Computed values

compound; space group; method; remark; ΔEf [eV atom⁻¹]
ZrNbN2; P-6m2, No. 187; MACE-MPA-0 (machine-learned potential); -; -1.41
Ca2NiAu3Ga4; P-4m2; DFT-PBEsol; -; -0.54
Zr2BiScBa2O9; Cmmm, No. 65; DFT-r2SCAN; -; -3.17
Zn4Cu3Ag; P4/mmm, No. 123; r2SCAN-L; doubtful: it includes the strain energy of another functional's geometry; -0.04
MnAg2SiSSe3; Cm, No. 8; MACE-MPA-0 (machine-learned potential); -; -0.36
MgHgZn2S4; I-42m; DFT-HSE06; -; -0.90
Ag2TlSe2; I4/mmm; DFT-PBEsol; -; -0.11
MoTi3; I4/mmm, No. 139; RPA@r2SCAN; -; 0.10